Calculated properties

cubic HgSe in Fm-3m, lattice fixed to that of PbSe; DFT-PBEsol; density of states within about 0.2 eV of the Fermi level: 0.689 states/eV per atom; mean Fermi velocity: 5.080 10⁵ m/s; elastic constant C11: 9.77 GPa; elastic constant C12: 21.09 GPa; elastic constant C44: 16.90 GPa
body-centered cubic Ta; DFT-PBEsol; bulk modulus: 209 GPa [experiment: bulk modulus = 196 GPa (298 K)]